Calculated properties

Formula, Symmetry, Case, Theory, Remark, Result
Mg4CuO5, I4/mmm, "(110) surface, 4.2 Å film", PBEsol, doubtful, WF 4.1 eV
HfZrCN, #99, -, HSEsol, -, electronic density of states near the Fermi level (within about 0.4 eV) 0.198 states/eV per atom
Fr4AuCl3, #65, "neutral Au vacancy defect, 32-atom cell, chemical potentials of the pure elements", r2SCAN, -, defect formation energy 0.7 eV
FeRhNi6, #187, "neutral Rh antisite on the Ni site (site 2 of 2), 24-atom supercell", PBEsol, -, electronic density of states near the Fermi level (within about 0.4 eV) 1.192 states/eV per atom; near-EF spin polarization -45.97 %; total spin magnetic moment of the cell 22.67 Bohr magnetons; largest on-site spin moment 2.938 Bohr magnetons
YRhAl4Ge2, R-3m, "Co substituting for Rh, 1 in 4", LDA, -, electronic density of states near the Fermi level (within about 0.4 eV) 0.285 states/eV per atom
CdHgTe2, P3121, "Li substituting for Hg, 1 in 9", r2SCAN, -, substitution energy E_sub -0.7 eV
(100) ErCo2Ge2 surface, #139, 7.8 Å thin film, MACE-MPA-0 (machine-learned potential), -, surface energy per unit area 1.7 J/m^2
Ni5S7O, #8, -, HSE12s, -, calculated band gap 0.0 eV
Ba6Sr5Ca, #12, -, EV93, -, electronic density of states near the Fermi level (within about 0.4 eV) 1.623 states/eV per atom
Ti2MnIr2CuGa2, #115, "neutral Ti antisite on the Cu site, 32-atom cell, chemical potentials of the pure elements", MACE-MPA-0 (machine-learned potential), -, defect formation energy -0.3 eV
(001) trirutile ZnTa2O6 surface, -, 13.7 Å thin film, PBEsol, -, surface energy per unit area 2.1 J/m^2
CaMnCl6, -, "neutral Cl vacancy defect in a sheet, 32-atom supercell", r2SCAN, -, total spin magnetic moment of the cell 13 Bohr magnetons; largest on-site spin moment 3.707 Bohr magnetons